Simulation summary

When CrNiPt14 [P4/mmm, tetragonal] is calculated with DFT-r2SCAN, the average net Bader charge per Cr atom is 1.22 e, the average net Bader charge per Ni atom is 0.58 e and the average net Bader charge per Pt atom is -0.13 e.